With HSEsol, we obtain for rhombohedral Al3As3Ga4Sb4 in #160 a theoretical Eg (direct) of 0.275 eV.